Computed values

r2SCAN+rVV10 gives C₁₆H₃₂N₈O₄PtS₄ [No. 2] an electron DOS mass m_de of 9.1 m_e, an electron effective density of states (Nc) at 300 K of 6.9e+20 cm⁻³, a splitting between the lowest and second-lowest conduction bands of 0.55 eV, a hole density-of-states effective mass of 20 m_e, a valence band effective density of states N_v at 300 K of 2.2e+21 cm⁻³ and an energy separation ΔE to the next valence band of 0.33 eV.
DFT (r2SCAN) predicts that Hf4SnC2Bi [P-6m2] has an average volume per atom of 17.8 Å³ per atom.